First-principles data

[HSE06 defect energies in mass action] 10^17.7 cm⁻³ Al-doped 4H-SiC from growth at 1400 °C and anion share 1: log10 p (cm^-3) = 16.84, supersaturation (μ − μ_sat) = -0.876 eV
[PBEsol] Bi₂CuLa in P4/nmm, tetragonal: formation enthalpy = -0.6 eV atom⁻¹